Calculated properties

DFT-LDA run on Al2Ga3N3O3 (#25) finished: computed band gap = 2.28 eV